BaPo(100) surface (space group Fm-3m); r2SCAN+rVV10; VBM depth below vacuum: 4.39 eV
BaAs2O6 (space group C2/c); HSE06 with spin-orbit coupling where it matters, at 300 K; density of states effective mass for electrons mde with the HSE06 hybrid functional: 0.50 m₀
BaCa3Ti4O12 (space group P4/mmm); DFT (r2SCAN); surface V_O formation energy: 5.18 eV
Ta2Si2O7 (space group Cmc21); hybrid DFT (HSE06); computed Eg (direct): 2.01 eV; computed energy gap including spin-orbit interaction: 1.68 eV; mass density: 6.27 g cm⁻³; decomposition energy ΔEd (compound minus competing phases): 601 meV/atom